Computed values

Compound, Space group, Case, Functional, Theoretical band gap [eV]
tetragonal ordered Mg0.5Cd0.5Te0.5Se0.5, P4/mmm, 3 + 3 superlattice, hybrid DFT (HSE06), 0.00
rhombohedral ordered SnS0.25Se0.25Te0.5, R-3m, -, hybrid DFT (HSE06), 0.00